Calculated properties

formula; symmetry; method; remark; calculated band gap [eV]; lab value
Ag2HgSe4Si; Pmn2_1, #31; r2SCANh; -; 1.00; -
O8SnTi3; P2, #3; HSE06; -; 4.04; -
chalcostibite copper antimony disulphide; Pnma, #62; HSE06 with spin-orbit coupling; -; 1.61; band gap 1.5 eV (direct, p-type)
ordered CuGa0.5Al0.5SeS; C2, #5; DD-RSH-CAM with spin-orbit coupling; -; 2.78; -
ordered CdTe0.25Se0.25S0.5; I-4, #82; HSE06; -; 1.64; -
Cd4BeTe5; Imm2; r2SCAN+rVV10; -; 1.45; -
Sm3CuSiS7; P63; HSE06; 4f levels left out; 2.55; -
Ca2NCl; R-3m; DD-RSH-CAM; -; 4.48; -